Simulation summary

With MACE-MPA-0 (machine-learned potential), we obtain for AlLiPI [R3m, #160] a formation energy of -0.24 eV per atom.
With rev-vdW-DF2, we obtain for a nanosheet of ordered Sn₀.₅Ge₀.₅STe₀.₇₅Se₀.₂₅ (remark: doubtful: it includes the strain energy of another functional's geometry) a formation energy of -0.10 eV per atom.
Calculations on TiNb3Ru6Al2 [P-3m1] with rev-vdW-DF2 (remark: doubtful: it includes the strain energy of another functional's geometry) yield a formation energy of -0.56 eV per atom.
Calculations on B20 NiSi [P213] with optB86b-vdW (remark: doubtful: it includes the strain energy of another functional's geometry) yield a formation energy of -0.39 eV per atom. As measured, NiSi (Pnma) has a formation enthalpy of -20.5 kcal/mol (298 K).
Calculations on LiSbSe₂ [I4₁/amd, #141] with LAK (remark: doubtful: it includes the strain energy of another functional's geometry) yield a formation energy of -0.61 eV per atom.
With PET-OMat-S (machine-learned potential), we obtain for In₂AgNa₃ [Fd3̄m, #227] a formation energy of -0.15 eV per atom.
Calculations on HfSeTe [P3m1, #156] with PET-OMat-S (machine-learned potential) (remark: doubtful: it includes the strain energy of another functional's geometry) yield a formation energy of -1.06 eV per atom.
Calculations on TiGeO₄ [Cmmm, #65] with PBE yield a formation energy of -2.30 eV per atom.
Calculations on GST-124 [R3̄m, #166] with PW91 (remark: doubtful: it includes the strain energy of another functional's geometry) yield a formation energy of 0.03 eV per atom. In the lab, it shows a formation enthalpy of -79.14 kJ/mol (layered tetradymite-like, 298 K, silver-saturated, extrapolated from 455-505 K, EMF of galvanic cells).
Calculations on RbKAg8Te3Se3 [Pmm2] with r2SCAN (remark: doubtful: it includes the strain energy of another functional's geometry) yield a formation energy of -0.36 eV per atom.
With revTPSS, we obtain for SnSiGe2O8 [P2/m] (remark: doubtful: it includes the strain energy of another functional's geometry) a formation energy of -1.91 eV per atom.
Calculations on BiAgSCl₂ [Cmcm, #63] with LDA (remark: doubtful: it includes the strain energy of another functional's geometry) yield a formation energy of -0.75 eV per atom.
Calculations on tetragonal zircon bismuth orthovanadate [I4₁/amd, #141] with BLYP (remark: doubtful: it includes the strain energy of another functional's geometry) yield a formation energy of -2.07 eV per atom.
Calculations on a sheet of NbWS2Se2 [Cm] (1 layer) with PET-OMAD-S (machine-learned potential) (remark: doubtful: it includes the strain energy of another functional's geometry) yield a formation energy of -0.88 eV per atom.
Calculations on ordered In₀.₅Al₀.₅As₀.₅P₀.₅ [Cm, #8] with r2SCAN+D3(BJ) (remark: doubtful: it includes the strain energy of another functional's geometry) yield a formation energy of -0.50 eV per atom.
Calculations on Ti2CoNiSi2 [Pmn21] with MACE-MPA-0 (machine-learned potential) yield a formation energy of -0.85 eV per atom.